Computed values

## Ruddlesden–Popper Sr₂FeO₃F
r2SCAN+U and HSE06 results
maximum polar LO phonon wavenumber: 677 1/cm